Task: estimate the HSE12 result for the (100) surface of BaFeRhAs2 [I-4m2] (7.9 Å film).
Answer: work function 3.59 eV

Task: estimate the HSE06 result for a slab cut parallel to the (100) plane of Ga₃PtBa (t ≈ 11 Å, outermost Ga atoms replaced with Ge).
Answer: work function 3.71 eV

Task: estimate the PBEsol result for a (110) film of Hf3SiN (about 10 Å thick (on the ordered crystal's own axes)).
Answer: work function 3.69 eV

Q: What does AM05 give for the (110) surface of Ag4Zn5Al [P4/mmm] (7.9 Å film)?
A: The work function is 3.95 eV.

Task: estimate the WC result for CoFeTi₂Sb₂(1 1 0) [I4̄2d, tetragonal] (t_film = 8.3 Å) (remark: doubtful).
Answer: work function 4.03 eV

Q: What does HISS give for Mo₃Ta₅(0 1 0) [C2/m, monoclinic] (t_film = 4.8 Å)?
A: The work function is 3.62 eV.

Q: What does HSE06 give for the (10-10) surface of Mg2RhAl3 [P63/mmc] (9.1 Å film)?
A: The work function is 3.92 eV.

As measured, CrSi2 (P6222) has a work function of 3.9 eV (approximate mid-value of reported values).
Q: What does r2SCAN give for the (0001) surface of C40 CrSi2 [P6222] (8.4 Å film)?
A: The work function is 4.19 eV.

Task: estimate the PBEsol result for In₂AuPd(1 1 0) [Fm3̄m, cubic] (t_film = 4.7 Å).
Answer: work function 4.49 eV

Q: What does r2SCAN give for the (110) surface of Cs2HgF6 [Fm-3m] (9.6 Å film)?
A: The work function is 7.45 eV.

Task: estimate the r2SCAN+rVV10+SOC result for the (100) surface of Nb3Ru4Cu [I4/mmm] (6.6 Å film).
Answer: work function 4.74 eV

Q: What does HSE06 give for MoTi₂Sb(1 1 0) [P4/mmm, tetragonal] (t_film = 7.2 Å)?
A: The work function is 4.38 eV.